| crystal | space group | case | method | result |
|---|---|---|---|---|
| β-Nb2N | - | -2.4% biaxial strain in the (0001) plane | vdW-DF-cx | DOS within ~0.2 eV of EF 0.369 states/eV per atom |
| LaNi2Ge2 | I4/mmm | - | AM05 | DOS within ~0.2 eV of EF 0.800 states/eV per atom |
| Ag2CuSn | Pmm2 | - | PBE+D3(BJ) | DOS within ~0.2 eV of EF 0.277 states/eV per atom |
| HfZr4CN4 | R-3m | +2% biaxial strain in the (11-20) plane | DFT-LDA | DOS within ~0.2 eV of EF 0.302 states/eV per atom; strain-induced change in total energy 15.18 meV/atom; half-trace of the in-plane stress tensor (compression negative) 10.31 GPa |
| Sn2AsI | Pmc21 | - | r2SCAN+rVV10 | DOS within ~0.2 eV of EF 0.164 states/eV per atom |
| TaMoN2 | P-3m1 | - | LAK | DOS within ~0.2 eV of EF 0.405 states/eV per atom; Fermi-surface average of vF 6.054 10⁵ m/s |
| alpha-NiS | P63/mmc | - | r2SCAN meta-GGA | DOS within ~0.2 eV of EF 0.652 states/eV per atom; Fermi-surface average of vF 3.475 10⁵ m/s |
| Ag2CoSn | P4/nmm | +1.2% shear strain between [001] and [110] | DFT (PBEsol) | DOS within ~0.2 eV of EF 0.468 states/eV per atom; strain-induced change in total energy 0.225 meV/atom; stress in shear 0.405 GPa |